First-principles data

MgB7 (011) [Imma]/GeO2 (10-10) [P3_121] interface
functional: r2SCAN+rVV10 with HSE06 band edges
valence-band offset (film minus the substrate): 3.58 eV
conduction-band offset (film minus the substrate): 0.297 eV

YPt2 (110) [Fd-3m]/Li3Sb (110) [Fm-3m], coincidence cell 2
functional: r2SCAN+rVV10
shortest film–substrate distance: 2.48 Å
interface dipole barrier: 0.667 eV

MgBr2 (0001) [P-3m1]/ZnSe (110) [F-43m] interface
functional: r2SCAN+rVV10 with HSE06 band edges
valence-band offset (film minus the substrate): -1.74 eV
conduction-band offset (film minus the substrate): 1.38 eV

monolayer arsenene in contact with Ag (100)
functional: r2SCAN+rVV10
unrelaxed interfacial cleavage energy: 0.801 J/m²
vertical distance between the monolayer and the surface: 2.53 Å
WF of the contact: 4.32 eV
vacuum-level shift ΔE_vac upon sheet adsorption: -0.149 eV